DFT results

Within r2SCAN molecular dynamics, the recoil ejection of HfCl3 from the surface of amorphous HfO2 with 6.7 OH per nm², then modified (added HCl: 5.0 per nm²) (kick along the outward normal to the group HfCl3 as a whole with ligands that it shared with its neighbours, which has 4 Hf-O and 1 Cl-Hf bonds to the surface and whose Hf lies 1.85 Å below the highest atom, 1.19 nm² cell at 0 K, one trajectory after a recoil of 8.154 eV, the departing fragment being the kicked atoms with any ligands that hung on them, less any that have broken away) (remark: may be off, as the trajectory didn't conserve energy well; a learned potential made the glass) is found to have an inward force on the departing fragment at 360.56 fs of 0.36 eV/Å and an inward force on the departing fragment at 455.29 fs of -0.05 eV/Å.